Computed values

Formula & Symmetry & Method & Hole self-trapping energy [eV] & Depth of the self-trapped hole's level [eV] \\
\hline
GePN3 & Cc & r²SCAN & 0.33 & 1.21 \\